We ran r2SCAN+rVV10 with HSE06 band edges on the Ru(101̄1)/phosphorene monolayer contact (remark: the sheet didn't stay whole; this method failed a lab check: a barrier's change between two contacts, against spectra) and found that its n-SBH is 0.543 eV and its p-SBH is 0.974 eV. We ran r2SCAN with hybrid band edges on a-Si₀.₈Mg₀.₂O₁.₈ deposited on SiGe (remark: a learned potential made the glass; this method failed its lab check) and found that its electron tunneling barrier is 2.839 eV and its hole tunneling barrier is 4.987 eV. When an α2-Ti₃Al(0001) contact to trigonal Sm₂O₂S(0001) is calculated with r2SCAN+rVV10 with HSE06 band edges (remark: this method failed a lab check: a barrier's change between two metals on one substrate; 4f levels left out), the n-SBH is 0.55 eV and the p-SBH is 3.38 eV. When the TaC(100)/antimonene monolayer contact is calculated with r2SCAN+rVV10 with HSE06 band edges (remark: this method failed a lab check: a barrier's change between two contacts, against spectra), the n-SBH is 0.528 eV and the p-SBH is 0.942 eV.